bare β-Si3N4(10-10), surface Si atom (bonded to 4 N; 0.7 Å below the surface's top heavy atom; one of 12 alike) / HSE06 ΔSCF on r2SCAN+rVV10 geometries (remark: its lab check passed, but had no case like this) / EB(Si 2p3/2) (E_vac = 0, calibrated to one experimental line) 106.97 eV / Si 2p3/2 BE shift from the substrate signal -0.47 eV
Si(100)-(2×1), with one F on each dimer atom, surface Si atom (bonded to F and 3 Si, and to N of the adsorbate; 1.2 Å below the adsorbate-free surface's top heavy atom) beside intact adsorbed pyridine, coverage 0.85 per nm² / PBEsol ΔSCF on r2SCAN+rVV10 geometries (remark: at best metastable, as a reacted form is lower) / Si 2p3/2 binding energy (referenced to the vacuum level of the adsorbate-free surface, calibrated to one measured line) 106.94 eV / Si 2p3/2 BE shift from the substrate signal 1.31 eV
amorphous InGaZnO4 surface with OH at an areal density of 6.9 nm⁻², Si atom (in SiH2; bonded to 2 H, and to 2 O of the surface) of reacted SiH2I2 (split into SiH2 (on O), I (on Zn) and I (on In)), adsorbed at a surface density of 0.86 × 10¹⁴ per cm² / r2SCAN ΔSCF on r2SCAN+rVV10 geometries (remark: its lab check passed, but had no case like this; one small patch, and a learned potential made the glass; the surface is metastable, as it has a lower form; other products may be lower) / Si 2p3/2 binding energy (referenced to the vacuum level of the adsorbate-free surface, calibrated to one measured line) 105.90 eV
gaseous tetramethoxysilane (Si(OMe)4), Si atom (bonded to 4 O), molecule in isolation / HSE06 ΔSCF on r2SCAN+rVV10 geometries / EB(Si 2p3/2) (E_vac = 0, calibrated to one experimental line) 107.79 eV / Si 2p3/2 core-level shift with respect to Si bound to 4 H atoms in gaseous SiH4 0.69 eV